Simulation summary

r²SCAN+rVV10 run on adsorbate-free β-Si3N4(0001), N atom (bonded to N) of intact adsorbed N2, surface concentration Γ = 0.67 nm⁻² (remark: the surface is metastable, as it has a lower form) finished: bond length N-N = 1.09 Å, height above the adsorbate-free surface's top heavy atom = 2.3 Å
RPBE at r²SCAN's lattice run on θ-Al2O3 in C2/m, N on O's site next to N on O's site, charge +2, at a 3-fold site of O, Ci symmetry finished: bond length N-N (at the defect) = 1.275 Å
r²SCAN+rVV10 run on fluorinated (001) surface of monoclinic HfO2 with a bridging F coverage of 7.6 nm⁻², N atom (bonded to N and O) of intact adsorbed N2O, surface concentration Γ = 0.95 nm⁻² (remark: one of several forms of this termination; the surface is metastable, as it has a lower form) finished: bond length N-N = 1.12 Å, bond length N-O = 1.20 Å, height above the adsorbate-free surface's top heavy atom = 1.7 Å
PBEsol at r²SCAN's lattice run on w-AlN, N_i–Ga_Al, defect charge +1, Cs point symmetry finished: bond length N-N (at the defect) = 1.273 Å
PBEsol at r²SCAN's lattice run on rhombohedral LaAlO3 in R-3c, N_O–N_O, C1-symmetric defect with net charge +3 finished: bond length N-N (at the defect) = 1.194 Å